Simulation summary

With MACE-MPA-0 (machine-learned potential), we obtain for ordered Ta0.75Nb0.25Co2Al (space group Pm-3m) a formation energy per atom of -0.45 eV atom⁻¹.
With r2SCAN+rVV10, we obtain for vanadium replacing Sn in ordered Sn0.25Ge0.25Si0.5O2 (space group P2) (substitution level 1/4) a M_tot per cell of 1 μB and a largest atomic spin magnetic moment of 0.801 μB.
With r2SCAN, we obtain for MgY3Ir2RhZn2 (space group Amm2) a formation energy per atom of -0.74 eV atom⁻¹.
With PBEsol, we obtain for a neutral Ge monovacancy (V(Ge)) in half-Heusler NbIrGe (48-atom supercell, referenced to the pure elements) a formation energy E_f of 5.08 eV.
With PBEsol, we obtain for La replacing Y (La(Y)) in YCuSe2 (space group P2_1/c) (substitution level 1/8) an energy of substitution of -0.27 eV.
Calculations on Sb replacing Zn (Sb(Zn)) (next to 2 S and 2 Se) in ordered Cd0.4Zn0.6S0.4Se0.6 (space group Imm2) (substitution level 1/9) with M06-2X (remark: doubtful) yield a calculated widest gap in the density of states around EF of 2.411 eV.
Calculations on Au8Ag3Ga2(110) surface (space group Cmmm) (7.0 Å slab) with PBEsol yield a work function of 4.78 eV.
With LDA+SOC, we obtain for Cd replacing Ga (Cd(Ga)) in UGa3 (space group Pm-3m) (substitution level 1/24) a mean density of states in a window of roughly ±0.4 eV centred on EF of 1.475 states/eV per atom, a M_tot per cell of 0.032 μB, a largest atomic spin magnetic moment of 1.528 μB and a maximum on-site orbital magnetic moment (absolute value) of 1.795 μB.
With r2SCAN, we obtain for Pb4SnSeTe4(11-20) surface (space group R-3m) (9.0 Å slab) an avg. NN distance rNN of 2.973 angstrom, a film thickness t from the outermost nuclear positions of 7.082 angstrom and a shortest interatomic distance of 2.868 angstrom.
Calculations on VPO5 (vanadyl phosphate) (space group P4/nmm) with rVV10 yield a calculated bandgap energy of 1.34 eV.
Calculations on Mg2PdAu6(010) surface (space group C2/m) (7.9 Å slab) with LDA yield a work function of 4.79 eV.
With PET-OMat-S (machine-learned potential), we obtain for MnAgZn(100) surface (space group P4/nmm) (6.9 Å slab) a surface formation energy of 1.35 J/m^2.
With r2SCAN, we obtain for Sn3PbO8 (space group Pm) an average volume per atom of 12.1 Å3/atom.
With vdW-DF-C09, we obtain for TiCr3CuTe8 (space group R3m) a mean density of states in a window of roughly ±0.4 eV centred on EF of 0.431 states/eV per atom, a spin polarization P close to the Fermi level of 37.33 % and a largest atomic spin magnetic moment of 2.901 μB.
With PBEsol, we obtain for bcc tantalum(001) surface (8.2 Å slab) a work function of 3.89 eV. Measurements on it find a work function of 4.15 eV (single crystal, (001) face).
With HSE06, we obtain for Hg replacing Al (Hg(Al)) in purple gold (AuAl2) (substitution level 1/16) a mean density of states in a window of roughly ±0.4 eV centred on EF of 0.262 states/eV per atom.
Calculations on Sc3O(11-20) surface (space group P6_322) (11.1 Å slab) with HSE06 yield a mean density of states in a window of roughly ±0.2 eV centred on EF of 0.704 states/eV per atom.
Calculations on Pb3GeSe6 (space group Pm) with rev-vdW-DF2 yield a crystal density of 7.051 g/cm^3, an avg. NN distance rNN of 2.681 angstrom, an a of 7.666 angstrom, a b of 4.210 angstrom, a unit cell dimension c of 9.227 angstrom and a lattice parameter β (conventional cell) of 112.5 degrees.
With r2SCAN, we obtain for Pt6BSi17P12 (space group P1) an a of 8.348 angstrom, a b of 9.153 angstrom and a unit cell dimension c of 9.508 angstrom.
Calculations on Mo replacing W (Mo(W)) (site 1 of 2) in W3O8 (space group P2/c) (substitution level 1/12) with r2SCAN (remark: doubtful: the cells may be in different spin or electronic states, so their differences needn't come from the stated change) yield an energy of substitution of -1.02 eV.
Calculations on ZrFe2Zn20 (space group Fd-3m) with PBEsol yield a compression modulus of 117 GPa.
Calculations on Ge substituting for Nb in TlNbOF4 (space group C2) (1 in 4) with r2SCAN (remark: doubtful: it includes the strain energy of another functional's geometry) yield an energy of substitution of 6.52 eV.
Calculations on the (010) surface of MgZrNi2 (space group Amm2) (6.7 Å film) with r2SCAN+rVV10 yield a surface formation energy of 1.91 J/m^2.
Calculations on BaPdRhCd (space group Pmn2_1) with PBEsol yield an average volume per atom of 24.7 Å3/atom.
With r2SCAN+rVV10, we obtain for Te substituting for S (3-fold site) in Al2S3 (space group I41md) (1 in 24) a calculated widest gap in the density of states around EF of 3.067 eV and a calculated energy gap between occupied and unoccupied states of 3.067 eV. When undoped Al2S3 (α, P61) is measured, the band gap is 4.1 eV (300 K).
With PBEsol, we obtain for a (11-20) slab of InAu2SbBi2 (roughly 9 angstroms thick, using the ordered phase's crystallographic axes, outermost indium atoms replaced by aluminum) an avg. NN distance rNN of 2.736 angstrom, a vertical height h between the lowest and highest atoms of 7.605 angstrom and a dNN between a substituted site and the rest of the film of 2.530 angstrom.
With r2SCAN, we obtain for W9Sn2Pt16 (space group C2) (dopants far apart) a mean density of states in a window of roughly ±0.4 eV centred on EF of 0.583 states/eV per atom and a pair association energy (negative favors association) of 0.192 eV.
Calculations on a neutral Ag-on-Al antisite (Ag(Al)) in Zr2AgAl2 (space group P4/mbm) (40-atom supercell, referenced to the pure elements) with HSE06 (remark: doubtful: it includes the strain energy of another functional's geometry) yield a formation energy E_f of 1.47 eV.
With HSE06, we obtain for SrCa3Au2O4Cl2 (space group Pm) a mean Ca–neighbor distance (3 nearest neighbors) of 2.262 angstrom and a mean Sr–neighbor distance (3 nearest neighbors) of 2.373 angstrom.
Calculations on NiCu(10-11) surface (space group R-3m) (4.3 Å slab) with r2SCAN yield an avg. NN distance rNN of 2.397 angstrom, a film thickness t from the outermost nuclear positions of 3.520 angstrom and a shortest interatomic distance of 2.332 angstrom.
With HSE06, we obtain for ordered Ag2Si0.5Ge0.5Te3 (space group Cm) a calculated bandgap energy of 0.99 eV.
With PET-OMat-S (machine-learned potential), we obtain for ordered Mg0.25Zn0.75CN2 (space group R-3m) a formation energy per atom of -0.24 eV atom⁻¹.